Calculated properties

## PdAuSb2, (10-10)-oriented slab, about 15 Å thick, with As for the outermost Sb
TASK results
density of states within about 0.2 eV of the Fermi level: 0.416 states/eV per atom

## YPt2Sn (space group P63/mmc)
SOGGA results
density of states within about 0.2 eV of the Fermi level: 0.443 states/eV per atom

## NaCl-type cerium nitride (110) surface, 7.1 Å film
r²SCAN results
density of states within about 0.2 eV of the Fermi level: 2.108 states/eV per atom

## rhombohedral BaMgAuAg (space group R3m, rhombohedral)
HSE results
density of states within about 0.2 eV of the Fermi level: 0.456 states/eV per atom
mean Fermi velocity: 6.887 10⁵ m/s